Computed values

Stillinger-Weber (force field) gives orthorhombic Cd2Zn2STe3 in Pmm2, #25 (remark: without LO-TO splitting) a highest zone-center phonon of 395 cm-1. HSE06 predicts that hexagonal WAs2 in P6_422, #181 has a volume of 16.0 Å³/atom. r2SCAN+D3(BJ) predicts that monoclinic RbNaCdO2 in C2/m, #12 has a highest zone-centre vibration of the computed cell of 505.5 cm⁻¹. LDA predicts that trigonal Cd5HgS5Se in P3m1, #156 has a volume of 24.7 Å³/atom.